DFT results

HfO2 (space group Pca21), La on Hf's site next to Y on Hf's site, charge -1, spin 1/2, about C1 symmetry, nucleus: Hf with 7 O at 2.04 to 2.25 Å, 4.07 Å from the atom with the most spin
functional: DD-PBE0 on HSE06 geometries
remark: this charge is never the stable one; the electron may be partly the host's own; the isotropic part lacks core polarization
¹⁷⁷Hf Fermi contact hyperfine interaction: 15.3 MHz
¹⁷⁷Hf dipolar HFC A$_{dip}$ (A∥ = A$_{iso}$ + 2A_dip): 4.78 MHz